Task: estimate the PBE0@PBE result for a freestanding sheet of InS (180°-twisted bilayer with S in the hollow position).
Answer: ionization energy 6.9 eV

Q: What does DFT (PBEsol) give for a freestanding sheet of ZrSeTe (2L, θ = 180°, Se atop Te) (remark: doubtful)?
A: The work function is 5.0 eV.

Q: What does rSCAN give for MoWGe2Si2 in Cmmm (1 + 1 superlattice) (remark: doubtful: it includes the strain energy of another functional's geometry)?
A: The energy of formation is -0.2 eV/atom.

Q: What does optB86b-vdW give for Zr4CN3 in C2/m?
A: The energy of formation is -1.8 eV/atom.

Q: What does PET-OMat-S (machine-learned potential) give for ScInAlN3 in I4mm?
A: The energy of formation is -0.8 eV/atom.

Q: What does DFT (LDA) give for orthorhombic SiS2 in Ibam?
A: The hole mass (harmonic mean over directions) is 1.443 m_e.

Q: What does DFT (PBEsol) give for CoCuAl in P3m1?
A: The density of states within about 0.4 eV of the Fermi level is 0.852 states/eV per atom, the spin polarisation near the Fermi level is -42.97 % and the largest spin moment on one atom is 1.107 μB.

Task: estimate the DFT (PBE) result for SnPbGeSi in P-4m2 (4/4 SL) (remark: doubtful: it includes the strain energy of another functional's geometry).
Answer: energy of formation 0.2 eV/atom